Computed values

Y5Ge3 in P63/mcm by DFT-PBE → magnetic moment 0.00 μB/atom
Tl<sub>2</sub>HgGeS<sub>4</sub> in I-42m by r²SCAN+rVV10, averaged at 300 K → mean hole effective mass m<sub>h</sub>* 0.79 mₑ
CuAuH<sub>2</sub>S<sub>2</sub> in Cmme by hybrid DFT (HSE06) → calculated E<sub>gap</sub> 2.24 eV
Tc<sub>2</sub>Al<sub>3</sub> in P-3m1 by r²SCAN+rVV10 → ΔH<sub>f</sub> -0.15 eV/atom
LiZnGe in P-6m2 by DFT (r2SCAN) → electrical resistivity at 300 K 18.5 μΩ-cm
KMn<sub>2</sub>AsSe in I4mm by DFT (r2SCAN) → atomic volume 24.3 Å³ per atom
ZrSnO4 in Pnc2 by DFT (r2SCAN) (remark: without LO-TO splitting) → highest Γ-point phonon frequency 758 cm^-1
chalcopyrite ZnSiP2 in I-42d by r²SCAN+rVV10 → shear modulus 59.8 GPa, E-modulus 149 GPa